With GGA-PBE, we obtain for phosphorus on the silicon site (next to 4 Si) in Si7Sn (No. 215) (1 in every 28 substituted) a lattice constant a of 5.600 Å, a mean distance from the doped site to its 4 nearest neighbours of 2.374 Å and a change in volume per atom of -0.691 %.
Calculations on indium on the tin site in Ge7Sn (No. 156) (1 in every 4 substituted) with GGA-PBEsol yield a lattice constant a of 4.072 Å, a lattice constant c of 13.53 Å, a mean distance from the doped site to its 4 nearest neighbours of 2.584 Å and a change in volume per atom of -0.351 %.
With GGA-PBEsol, we obtain for fluorine on the oxygen site in cuprite dicopper oxide (1 in every 8 substituted) a lattice constant a of 4.274 Å, a mean distance from the doped site to its 4 nearest neighbours of 1.997 Å and a change in volume per atom of 3.012 %.
Calculations on a 2D sheet of gallium(II) telluride (in-plane strain ε_xx = ε_yy = +2.4%) with GGA-PBE yield a lattice constant a of 4.227 Å and a height between the outermost atoms of 4.937 Å.
With GGA-PBEsol, we obtain for Au2CuSn3 (No. 164) a lattice constant a of 4.268 Å, a lattice constant c of 16.00 Å, a density of 10.70 g/cm³, a mean distance to the nearest neighbour of 2.698 Å and a shortest distance between two atoms of 2.585 Å.
Calculations on I substituting for Se in rock-salt PbSe (Fm-3m) (25% I) with LDA yield a lattice constant a of 6.178 Å, a mean distance from the doped site to its 6 nearest neighbours of 3.151 Å and a change in volume per atom of 6.767 %.
Calculations on silicon on the nitrogen site in Al3NO3 (No. 166) (1 in every 4 substituted) with GGA-PBE yield a lattice constant a of 5.757 Å, a lattice constant c of 14.77 Å, a mean distance from the doped site to its 4 nearest neighbours of 2.256 Å and a change in volume per atom of 7.541 %.
With GGA-PBE, we obtain for bromine on the chlorine site in ClSbSn2 (No. 166) (1 in every 7 substituted) a lattice constant a of 4.472 Å, a lattice constant c of 21.58 Å, a mean distance from the doped site to its 6 nearest neighbours of 3.263 Å and a change in volume per atom of 0.879 %.
Calculations on thallium on the potassium site in potassium hexafluorotitanate(IV) (No. 164) (1 in every 6 substituted) with GGA-PBE yield a lattice constant a of 5.868 Å, a lattice constant c of 4.804 Å, a mean distance from the doped site to its 12 nearest neighbours of 3.023 Å and a change in volume per atom of 2.298 %.
With GGA-PBE, we obtain for C5Si3Ti2 (No. 156) a lattice constant a of 3.186 Å and a lattice constant c of 13.20 Å.
Calculations on nickel on the lithium site in α-LiFeO2-type lithium indium oxide (25% Ni doping, +1.2% biaxial strain in the (001) plane) with GGA-PBEsol yield a lattice constant a of 4.391 Å, a lattice constant c of 9.368 Å, a mean distance from the doped site to its 6 nearest neighbours of 2.284 Å and a change in volume per atom of 3.460 %.
With GGA-PBEsol, we obtain for fluorine on the oxygen site in rutile germanium oxide (biaxial ε_∥ = -2% on (001), doping level 1/16) a lattice constant a of 4.342 Å, a lattice constant c of 2.998 Å, a mean distance from the doped site to its 3 nearest neighbours of 2.047 Å and a change in volume per atom of 2.539 %.
Calculations on O8Ti2VW (No. 21) with GGA-PBEsol yield a lattice constant a of 5.467 Å, a lattice constant b of 9.125 Å, a lattice constant c of 5.470 Å, a density of 5.580 g/cm³, a mean distance to the nearest neighbour of 1.920 Å and a mean distance from Ti to its 6 nearest neighbours of 1.977 Å.
With GGA-PBE, we obtain for MoNbSi4 (No. 65) a lattice constant a of 4.600 Å, a lattice constant b of 8.047 Å, a lattice constant c of 4.598 Å, a density of 5.878 g/cm³, a mean distance to the nearest neighbour of 2.660 Å and a shortest distance between two atoms of 2.660 Å.
With GGA-PBEsol, we obtain for AsBaPt (No. 198) a lattice constant a of 6.719 Å. Experimentally, it has a = 6.716 Å (SrSi2-type derivative).
Calculations on GeSb2SeTe3 (No. 160) with rev-vdW-DF2 yield a lattice constant a of 4.219 Å and a lattice constant c of 40.71 Å.